Relaxed structures from a DFT study of the etch step (*O)3Si(OH) + HCl(g) → (*O)2SiCl(OH) + *OH (HCl breaking the Si-O back bond) on α-quartz SiO2(10-10) with 7.6 vicinal silanols per nm²

They can include metastable forms, forms that only their symmetry keeps from distorting, and reference structures, such as a clean host or a free molecule. Many lattices were held, and may come from another functional. Learned potentials proposed many of the starting structures, and made any amorphous part.

A slab (1 Cl, 21 H, 70 O and 30 Si atoms), relaxed in r2SCAN+rVV10 with the first 50 atoms held:
122
Lattice="11.1211 0 0 0.9374 11.7659 0 0 0 25" pbc="T T F"
O 2.27 1.44 6
O 9.13 3.794 6
O 4.869 6.147 6
O 11.729 8.5 6
O 7.468 10.853 6
H 1.326 1.627 6.058
H 8.186 3.98 6.058
H 3.925 6.333 6.058
H 10.785 8.686 6.058
H 6.524 11.04 6.058
H 9.506 0.821 6.15
H 5.246 3.174 6.15
H 0.985 5.527 6.15
H 7.845 7.88 6.15
H 3.584 10.234 6.15
O 10.154 1.363 6.607
O 5.894 3.716 6.607
O 1.632 6.069 6.607
O 8.493 8.422 6.607
O 4.232 10.776 6.607
Si 2.844 0.477 7.166
Si 9.704 2.83 7.166
Si 5.443 5.183 7.166
Si 1.182 7.536 7.166
Si 8.042 9.89 7.166
O 4.239 1.069 7.729
O 11.099 3.422 7.729
O 6.838 5.776 7.729
O 2.577 8.129 7.729
O 9.437 10.482 7.729
O 1.736 0.404 8.334
O 8.596 2.757 8.334
O 4.335 5.11 8.334
O 11.196 7.464 8.334
O 6.935 9.817 8.334
O 6.589 1.14 8.897
O 2.328 3.493 8.897
O 9.188 5.846 8.897
O 4.928 8.199 8.897
O 11.788 10.552 8.897
Si 5.005 1.33 9.123
Si 0.744 3.684 9.123
Si 7.604 6.037 9.123
Si 3.343 8.39 9.123
Si 10.203 10.743 9.123
Si 8.002 1.723 9.425
Si 3.741 4.076 9.425
Si 10.601 6.429 9.425
Si 6.34 8.782 9.425
Si 2.079 11.135 9.425
O 9.007 0.483 9.651
O 4.742 2.833 9.659
O 0.482 5.188 9.651
O 7.351 7.546 9.653
O 3.081 9.894 9.662
O 4.445 0.262 10.194
O 0.218 2.632 10.232
O 6.995 4.982 10.184
O 2.786 7.345 10.225
O 9.681 9.693 10.229
O 1.01 0.163 10.83
O 7.788 2.511 10.812
O 3.521 4.859 10.817
O 10.416 7.21 10.821
O 6.099 9.553 10.82
Si 0.649 1.635 11.428
Si 7.404 3.977 11.375
Si 3.19 6.325 11.409
Si 10.118 8.686 11.406
Si 5.896 11.056 11.377
O 7.323 11.584 11.929
O 8.71 4.599 12.09
O 4.519 6.883 12.145
O 1.953 2.212 12.198
O 11.451 9.225 12.156
O 10.494 1.475 12.404
O 6.159 3.844 12.39
O 1.938 6.221 12.425
O 8.883 8.598 12.434
H 3.916 10.998 12.444
O 4.859 11.098 12.621
O 11.07 4.608 13.208
O 6.901 7.085 13.211
Si 7.012 0.134 13.384
O 9.539 11.651 13.401
O 4.258 2.408 13.515
Si 9.5 4.871 13.463
Si 5.328 7.136 13.513
Si 2.657 2.583 13.624
Si 1.35 5.309 13.628
Si 8.346 7.668 13.64
Si 0.885 9.552 13.642
Si 10.04 0.592 13.685
Si 5.772 2.929 13.68
O 6.772 1.671 13.764
O 2.427 9.081 13.768
O 9.336 6.422 13.896
O 0.89 11.138 13.901
O 2.398 4.147 13.976
O 4.95 8.576 14.163
H 6.304 10.847 14.486
O 7.272 10.903 14.495
O 4.936 6.014 14.639
O 8.981 3.892 14.656
O 2.119 1.626 14.802
O 11.192 8.717 14.783
H 8.034 3.906 14.914
H 11.66 6.997 14.897
Si 3.555 8.915 14.922
O 10.136 1.487 15.022
H 9.71 2.372 14.998
O 6.139 3.751 15.029
O 1.149 6.229 14.959
O 8.385 8.533 15.01
H 10.247 8.86 14.991
H 7.944 9.414 14.961
H 1.187 1.641 15.064
H 5.712 4.639 15.061
H 4.348 6.382 15.331
H 2.39 7.143 15.692
O 3.196 7.671 15.906
Cl 3.845 10.595 15.988
